DFT results

r2SCAN meta-GGA run on In₃AlN₃As (Pm), C dopant on an As site, substitution level 1/4 (remark: doubtful: the cells may differ in a second way, such as a distortion that only some of them made, so their differences needn't come from the stated change) finished: DOS within ~0.4 eV of EF = 0.070 states/eV per atom
r2SCAN meta-GGA run on FrNiBr₃ (P6₃/mmc), neutral Ni-on-Br antisite defect, periodic cell with 30 atoms finished: average outward relaxation of the first-neighbor shell around the defect = 0.154 Å, largest displacement of a host atom = 0.163 Å
HISS run on HgGeSe (Pmn21) finished: theoretical energy gap = 0.00 eV
DFT (PBEsol) run on Sc5IrIn4 (P4/mmm) finished: ΔEf = -0.61 eV/atom
HISS run on InGaSeTe, isolated sheet (remark: doubtful) finished: ionisation energy = 5.67 eV
DFT (PBEsol) run on Rh₃Ga₅ (P1̄), Pb dopant on a Ga site (site 3 of 5), substitution level 1/20 finished: substitution energy E_sub = 1.96 eV
PET-OMat-S (machine-learned potential) run on Ti3Ta2NbRu6 (I4/mmm), neutral Nb-on-Ti antisite (site 1 of 2), 24-atom cell, from the pure elements finished: E_form = 1.32 eV
r2SCAN meta-GGA run on VRu3 (P63/mmc), (10-10) surface, 4.7 Å film finished: theoretical energy gap = 0.00 eV
mBEEF run on MgSc2Si2 (P4/mbm), Y substituting for Sc, 1 in 12 finished: DOS within ~0.4 eV of EF = 0.335 states/eV per atom
r2SCAN+SOC run on Ti₂In (Cmcm) (remark: doubtful: it includes the strain energy of another functional's geometry) finished: ΔEf = -0.21 eV/atom
HSE06 hybrid DFT run on ScPt₂Ge (Cmcm) finished: theoretical energy gap = 0.00 eV
DFT (PBEsol) run on Au₅In₉Sn (Cm) finished: DOS within ~0.4 eV of EF = 0.334 states/eV per atom
vdW-DF-cx run on RhPd5 (Cmmm), (010) surface, 17.4 Å film finished: work function φ = 5.22 eV
r2SCAN meta-GGA run on MgAu2Ga (P63/mmc), (10-10) surface, 3.8 Å film finished: work function φ = 4.25 eV
PET-MAD-S 1.6 (machine-learned potential) run on Mg₂HgZn₂Se₅ (I4̄m2) finished: frequency of the lowest Γ-point optical mode (negative values denote imaginary frequencies) = 27.86 1/cm
vdW-DF-cx run on Zr2IrCo (R-3m), neutral Ir vacancy, 32-atom cell, from the pure elements (remark: doubtful: it includes the strain energy of another functional's geometry) finished: E_form = 2.58 eV
PET-OMAD-S (machine-learned potential) run on In₂GeSTe₂ (I4mm) (remark: without LO-TO splitting) finished: maximum zone-center phonon frequency (no LO-TO splitting) = 182 1/cm
DFT (PBEsol) run on Zr₄AuSnC₂ (P6̄m2), Zn dopant on an Au site, substitution level 1/4 finished: DOS within ~0.4 eV of EF = 0.514 states/eV per atom
HISS run on CdSnS2 (P63mc), (11-20) surface, 10.2 Å film finished: electron affinity (EA) = 3.54 eV
MS-PBEl run on LaNiN (P4₂/mmc), Cl dopant on a N site, substitution level 1/8 (remark: doubtful: it includes the strain energy of another functional's geometry) finished: substitution energy E_sub = 1.51 eV
HSE06 hybrid DFT run on Cu₃AsS₄ (P4̄3m), neutral S vacancy, periodic cell with 32 atoms finished: DOS within ~0.4 eV of EF = 0.131 states/eV per atom
r2SCAN+SOC run on Ta₂NbRu₂Cu(110) slab (P4mm), film thickness 8.5 Å (remark: doubtful: it includes the strain energy of another functional's geometry) finished: surface energy per unit area = 2.26 J/m2
BLYP run on ZrHgS2 (C2/c), (100) surface, 12.4 Å film finished: work function φ = 4.45 eV
DFT (PBEsol) run on alpha′-Ag₃In, Li dopant on an In site, substitution level 1/8 finished: DOS within ~0.4 eV of EF = 0.287 states/eV per atom
N12 run on TeAsCl, S substituting for Cl in a sheet, 1 in 12 (remark: doubtful) finished: work function φ = 4.95 eV
HSE06 hybrid DFT run on Cs₃PoSe (P6̄), Sb dopant on a Po site (site 2 of 2), substitution level 1/6 (remark: doubtful) finished: theoretical largest energy gap near the Fermi level = 0.984 eV
DFT (PBEsol) run on ZrNbW₂N₄ (P6̄m2) finished: incompressibility = 339 GPa
r2SCAN+SOC run on Nb5Pd2 (I4/mmm) (remark: doubtful: it includes the strain energy of another functional's geometry) finished: ΔEf = -0.20 eV/atom
HSEsol run on MnZnF4 (P21/c), (010) surface, 9.6 Å film (remark: not the ground state) finished: ionisation energy = 7.86 eV
r2SCAN meta-GGA run on Au₄Si(001) slab (C222₁), film thickness 7.8 Å finished: mean nearest-neighbour distance = 2.487 Å, film thickness measured between the outermost atomic centers = 5.238 Å, closest atom–atom distance = 2.434 Å
GAM run on CoN₂O₂I (Pnma) finished: theoretical largest energy gap near the Fermi level = 1.275 eV, theoretical energy separation between the highest filled and lowest empty states = 1.275 eV
DFT (PBEsol) run on Ba₁₂AlZn₂ (I4/m) finished: incompressibility = 12 GPa